Simulation summary

We ran r²SCAN on Al<sub>2</sub>Ca<sub>3</sub>O<sub>6</sub> (I4/mmm) and found that its fixed-lattice el-ph contribution to dE_g/dT at 300 K is -0.49 meV/K, its electron-phonon zero-point renormalization of the band gap (fixed lattice) is -539 meV and its electron-phonon renormalization of the band gap at 300 K (fixed lattice) is -601 meV.

We ran HSE06+SOC on holes in SnS (Cmc21) and found that its Seebeck coefficient (1e+18 cm⁻³ doping, 600 K) is 534 μV K⁻¹, its Seebeck coefficient (1e+19 cm⁻³ doping, 600 K) is 338 μV K⁻¹, its Seebeck coefficient (1e+20 cm⁻³ doping, 600 K) is 170 μV K⁻¹ and its Seebeck coefficient (1e+21 cm⁻³ doping, 600 K) is 84 μV K⁻¹.

We ran HSE06 on AlMgLiF<sub>6</sub> (P321) and found that its clamped-ion dielectric permittivity ε(∞) is 1.94, its index of refraction (n) is 1.39, its refractive index anisotropy (Δn) is 0.007, its electronic zero-frequency reflectivity R(0) is 0.027 and its electronic polarizability is 5.09 Å³ per formula unit.

When orthorhombic antiperovskite Sr<sub>3</sub>SiO is calculated with r²SCAN, the fixed-lattice dE_CBM/dT at 300 K is 0.00 meV/K, the zero-point renormalization of the conduction band minimum at fixed lattice parameters is -18 meV and the electron–phonon renormalisation of the conduction band minimum at 300 K with fixed lattice parameters is -15 meV.

When hole carriers in Pd<sub>2</sub>BiLiO<sub>4</sub> (P4/nmm) is calculated with HSE06+SOC, the Seebeck coefficient (1e+18 cm⁻³ doping, 600 K) is 580 μV K⁻¹, the Seebeck coefficient (1e+19 cm⁻³ doping, 600 K) is 383 μV K⁻¹, the Seebeck coefficient (1e+20 cm⁻³ doping, 600 K) is 196 μV K⁻¹ and the Seebeck coefficient (1e+21 cm⁻³ doping, 600 K) is 69 μV K⁻¹.

When Ta2O5 (Cm) is calculated with r²SCAN (remark: signs depend on the cell's orientation), the r23 Pockels coefficient is 0.69 pm/V, the r42 Pockels coefficient is 0.64 pm/V, the r53 Pockels coefficient is 0.13 pm/V and the r31 Pockels coefficient is -0.06 pm/V.

When BiRbS<sub>2</sub> (R-3m) is calculated with r²SCAN+rVV10, the one-dimensional r.m.s. amplitude of vibration of rubidium atoms at 0 K is 0.052 Å, the one-dimensional r.m.s. amplitude of vibration of bismuth atoms at 0 K is 0.038 Å and the one-dimensional r.m.s. amplitude of vibration of sulfur atoms at 0 K is 0.057 Å.

We ran HSE06 on TaPtGa (F-43m) and found that its clamped-ion dielectric permittivity ε(∞) is 16.9, its index of refraction (n) is 4.12, its refractive index anisotropy (Δn) is 0.000, its electronic zero-frequency reflectivity R(0) is 0.371 and its electronic polarizability is 10.9 Å³ per formula unit.

When Mn<sub>4</sub>P<sub>6</sub>ON<sub>12</sub> (I-43m) is calculated with r²SCAN, the volume is 11.7 Å^3/atom.

When electrons in the conduction band of RhSbS (P2<sub>1</sub>3) is calculated with r²SCAN+SOC (remark: The undoped crystal's own electrons and holes change the coefficient by 10 μV/K or more up to 10¹⁹ per cm³ at 900 K, and the second set's often at heavier doping and lower temperature too. Those values hang on the gap, and on giving electrons and holes the same relaxation time. r2SCAN usually makes a gap too narrow. HSE06 gives these bands a gap of 1.43 eV), the Seebeck coefficient (1e+18 cm⁻³ doping, 600 K) is -786 μV K⁻¹, the Seebeck coefficient (1e+19 cm⁻³ doping, 600 K) is -589 μV K⁻¹, the Seebeck coefficient (1e+20 cm⁻³ doping, 600 K) is -391 μV K⁻¹ and the Seebeck coefficient (1e+21 cm⁻³ doping, 600 K) is -196 μV K⁻¹.

We ran r²SCAN+rVV10 on ZnBa<sub>2</sub>PN (P2<sub>1</sub>/m) and found that its average phonon frequency of the Ba atoms is 91 cm-1, its average phonon frequency of the Zn atoms is 162 cm-1, its average phonon frequency of the P atoms is 210 cm-1 and its average phonon frequency of the N atoms is 343 cm-1.

When Ga<sub>2</sub>Ir (Cmcm) is calculated with HSE06+SOC, the ratio of electrical conductivity to relaxation time at 300 K without doping is 420 ×10¹⁸ per Ω m s, the ratio of electrical conductivity to relaxation time at 600 K without doping is 420 ×10¹⁸ per Ω m s and the ratio of electrical conductivity to relaxation time at 900 K without doping is 420 ×10¹⁸ per Ω m s.